Ba2MnO4 (space group No. 139) / r²SCAN+U and HSE06 / ν of the strongest IR band 54 cm-1 / intensity of the strongest IR band 6783 km/mol / combined IR intensity of all vibrational modes 10454 km/mol / ωLO,max 615 cm-1
beta-Si3N4 / r²SCAN / ν of the strongest IR band 894 cm-1 / intensity of the strongest IR band 4867 km/mol / combined IR intensity of all vibrational modes 9218 km/mol / ωLO,max 1144 cm-1
Ag2AlBO4 (space group I-4) / r²SCAN / ν of the strongest IR band 876 cm-1 / intensity of the strongest IR band 2828 km/mol / combined IR intensity of all vibrational modes 6142 km/mol / ωLO,max 997 cm-1
α-AlAsO4 / r²SCAN / ν of the strongest IR band 918 cm-1 / intensity of the strongest IR band 1458 km/mol / combined IR intensity of all vibrational modes 3705 km/mol / ωLO,max 1043 cm-1